Calculated properties

Crystal & Case & Theory & Remark & Energy above the wurtzite phase [meV per formula unit] \\
\hline
halite-type GaN with scandium replacing 16.7% of the host cations & relaxed lattice parameters and positions (zero stress), one Ga$_{40}$Sc$_8$N$_{48}$ SQS, no configurational averaging & r2SCAN meta-GGA & the same calculation in r2SCAN+rVV10 missed its lab check & 656.1 \\
zinc blende AlN with Zn on 16.7% of the cation sites and Zr on 16.7% of the cation sites & stress-free, one quasi-random Al32Zn8Zr8N48 cell & r2SCAN+rVV10 & not checked against measurements & 37.0 \\
zinc blende AlN with compensating vacancies on 4.17% of the cation sites and compensating vacancies on 4.17% of the N sites & stress-free, Al46N46 cell & DFT-LDA & not checked against measurements & 80.4 \\
GaN with dual cation substitution by Ca (4.17%) and Nb (2.08%) in the layered-hexagonal (h-BN-type) phase, layers held planar & relaxed lattice parameters and positions (zero stress), one Ga$_{45}$Ca$_2$NbN$_{48}$ SQS, no configurational averaging & r2SCAN+rVV10 & not checked against measurements & 424.0 \\
GaN with dual cation substitution by Ca (12.5%) and Zr (12.5%) in the layered-hexagonal (h-BN-type) phase, layers held planar & relaxed lattice parameters and positions (zero stress), one Ga$_{36}$Ca$_6$Zr$_6$N$_{48}$ SQS, no configurational averaging & DFT (PBEsol) & not checked against measurements & 254.8 \\
B3 (zinc blende) Al$_{0.75}$Sc$_{0.25}$N containing 18.8 at.% substitutional Be (cation-site basis) and 6.25% compensating V_N (N-site basis) & relaxed lattice parameters and positions (zero stress), one Al$_{27}$Sc$_{12}$Be$_9$N$_{45}$ SQS, no configurational averaging & DFT (PBEsol) & not checked against measurements & 74.1 \\
zincblende Al$_{0.67}$Sc$_{0.33}$N with 18.8% Ge and 6.25% charge-compensating vacancies on the cation sublattice & relaxed lattice parameters and positions (zero stress), one Al$_{20}$Sc$_{16}$Ge$_9$N$_{48}$ SQS, no configurational averaging & r2SCAN+rVV10 & not checked against measurements & 97.3 \\
zb-AlN:Yb with Yb on 16.7% of cation sites & relaxed lattice parameters and positions (zero stress), one Al$_{40}$Yb$_8$N$_{48}$ SQS, no configurational averaging & r2SCAN+rVV10 & not checked against measurements & 79.3 \\
cubic rocksalt (B1) GaN with magnesium and hafnium substituting 25% and 25% of the cations, respectively & relaxed lattice parameters and positions (zero stress), one Ga$_{24}$Mg$_{12}$Hf$_{12}$N$_{48}$ SQS, no configurational averaging & DFT (PBEsol) & the same calculation in r2SCAN+rVV10 missed its lab check & 161.2 \\
h-BN-like Zn$_{0.67}$Mg$_{0.33}$O with 4.17% Y and 2.08% compensating vacancies on the cation sublattice, constrained to be planar & relaxed lattice parameters and positions (zero stress), one Zn$_{29}$Mg$_{16}$Y$_2$O$_{48}$ SQS, no configurational averaging & HSE06 on r2SCAN+rVV10 geometries & not checked against measurements & 40.2 \\
layered hexagonal AlN alloyed with Dy (4.17% of the cation sublattice), flat layers imposed & relaxed lattice parameters and positions (zero stress), one Al$_{46}$Dy$_2$N$_{48}$ SQS, no configurational averaging & DFT-LDA & not checked against measurements & 185.6 \\
zinc blende GaN with O on 6.25% of the anion sites and compensating vacancies on 2.08% of the cation sites & no external stress, supercell composition Ga$_{47}$N$_{45}$O$_3$ & DFT-LDA & not checked against measurements & 13.1 \\
h-BN-like Al$_{0.75}$Sc$_{0.25}$N with 12.5% Zr and 4.17% compensating vacancies on the cation sublattice, constrained to be planar & relaxed lattice parameters and positions (zero stress), one Al$_{28}$Sc$_{12}$Zr$_6$N$_{48}$ SQS, no configurational averaging & DFT (PBEsol) & not checked against measurements & 39.6 \\
zb-AlN:Lu with Lu on 8.33% of cation sites & relaxed lattice parameters and positions (zero stress), one Al$_{44}$Lu$_4$N$_{48}$ SQS, no configurational averaging & HSE06 on r2SCAN+rVV10 geometries & not checked against measurements & 64.5 \\
layered hexagonal GaN alloyed with Er (41.7% of the cation sublattice), flat layers imposed & relaxed lattice parameters and positions (zero stress), one Ga$_{28}$Er$_{20}$N$_{48}$ SQS, no configurational averaging & HSE06 on r2SCAN+rVV10 geometries & not checked against measurements & 189.8 \\
GaN with dual cation substitution by Zn (4.17%) and Hf (4.17%) in the layered-hexagonal (h-BN-type) phase, layers held planar & relaxed lattice parameters and positions (zero stress), one Ga$_{44}$Zn$_2$Hf$_2$N$_{48}$ SQS, no configurational averaging & HSE06 on r2SCAN+rVV10 geometries & not checked against measurements & 429.3 \\
AlN with dual cation substitution by Mg (4.17%) and Sn (4.17%) in the layered-hexagonal (h-BN-type) phase, layers held planar & relaxed lattice parameters and positions (zero stress), one Al$_{44}$Mg$_2$Sn$_2$N$_{48}$ SQS, no configurational averaging & DFT-LDA & not checked against measurements & 189.7 \\
h-BN-like Al$_{0.67}$Sc$_{0.33}$N with 6.25% Si and 2.08% compensating vacancies on the cation sublattice, constrained to be planar & relaxed lattice parameters and positions (zero stress), one Al$_{28}$Sc$_{16}$Si$_3$N$_{48}$ SQS, no configurational averaging & r2SCAN+rVV10 & not checked against measurements & 109.7 \\
layered hexagonal (held flat) AlN with In on 25% of the cation sites, with the dopants filling whole columns along c & stress-free, Al36In12N48 cell & DFT (PBEsol) & not checked against measurements & 325.9 \\
h-BN-like Zn$_{0.67}$Mg$_{0.33}$O with 2.08% Sn and 2.08% compensating vacancies on the cation sublattice, constrained to be planar & relaxed lattice parameters and positions (zero stress), one Zn$_{30}$Mg$_{16}$SnO$_{48}$ SQS, no configurational averaging & DFT (PBEsol) & not checked against measurements & 25.2 \\
zb-GaN:Er with Er on 8.33% of cation sites & relaxed lattice parameters and positions (zero stress), one Ga$_{44}$Er$_4$N$_{48}$ SQS, no configurational averaging & HSE06 on r2SCAN+rVV10 geometries & not checked against measurements & 30.4 \\
cubic rocksalt (B1) AlN with magnesium and silicon substituting 16.7% and 16.7% of the cations, respectively & relaxed lattice parameters and positions (zero stress), one Al$_{32}$Mg$_8$Si$_8$N$_{48}$ SQS, no configurational averaging & r2SCAN meta-GGA & the same calculation in r2SCAN+rVV10 missed its lab check & 361.7 \\
zinc blende AlN with Mg on 4.17% of the cation sites and Hf on 4.17% of the cation sites & stress-free, one quasi-random Al44Mg2Hf2N48 cell & DFT (PBEsol) & not checked against measurements & 61.1 \\
layered hexagonal (held flat) Al$_{0.75}$Sc$_{0.25}$N with O on 6.25% of anion sites and compensating vacancies on 2.08% of cation sites & relaxed lattice parameters and positions (zero stress), one Al$_{35}$Sc$_{12}$N$_{45}$O$_3$ SQS, no configurational averaging & HSE06 on r2SCAN+rVV10 geometries & not checked against measurements & 120.0 \\
zb-AlN:Yb with Yb on 8.33% of cation sites & relaxed lattice parameters and positions (zero stress), one Al$_{44}$Yb$_4$N$_{48}$ SQS, no configurational averaging & r2SCAN meta-GGA & not checked against measurements & 60.6 \\
cubic rocksalt (B1) AlN with zinc and silicon substituting 16.7% and 16.7% of the cations, respectively & relaxed lattice parameters and positions (zero stress), one Al$_{32}$Zn$_8$Si$_8$N$_{48}$ SQS, no configurational averaging & HSE06 on r2SCAN+rVV10 geometries & the same calculation in r2SCAN+rVV10 missed its lab check & 479.5 \\
zinc and silicon co-doped zinc blende Al$_{0.75}$Sc$_{0.25}$N, 2.08 at.% Zn and 2.08 at.% Si on the cation sublattice & relaxed lattice parameters and positions (zero stress), one Al$_{34}$Sc$_{12}$SiZnN$_{48}$ SQS, no configurational averaging & DFT-LDA & not checked against measurements & 94.1 \\
AlN with dual cation substitution by Zn (25%) and Ti (25%) in the layered-hexagonal (h-BN-type) phase, layers held planar & relaxed lattice parameters and positions (zero stress), one Al$_{24}$Zn$_{12}$Ti$_{12}$N$_{48}$ SQS, no configurational averaging & r2SCAN meta-GGA & not checked against measurements & 125.3 \\
rock salt Al0.67Sc0.33N with In on 4.17% of the cation sites & stress-free, one quasi-random Al30Sc16In2N48 cell & DFT (PBEsol) & the same calculation in r2SCAN+rVV10 missed its lab check & 64.9 \\
rock salt Al0.67Sc0.33N with Ti on 2.08% of the cation sites and C on 2.08% of the anion sites & stress-free, one quasi-random Al31Sc16TiCN47 cell & r2SCAN+rVV10 & this method missed its lab check & 93.3 \\
halite-type GaN with yttrium replacing 33.3% of the host cations & relaxed lattice parameters and positions (zero stress), one Ga$_{32}$Y$_{16}$N$_{48}$ SQS, no configurational averaging & r2SCAN+rVV10 & this method missed its lab check & 403.4 \\
rocksalt (RS) Al$_{0.67}$Sc$_{0.33}$N supercell with substitutional doping of 8.33 Be per 100 cations and 8.33 O per 100 anions & relaxed lattice parameters and positions (zero stress), one Al$_{28}$Sc$_{16}$Be$_4$N$_{44}$O$_4$ SQS, no configurational averaging & DFT-LDA & the same calculation in r2SCAN+rVV10 missed its lab check & 19.1 \\